Computed values

Q: What does DFT-r2SCAN give for MgGeP2 [No. 160]?
A: The formation enthalpy is -0.25 eV/atom.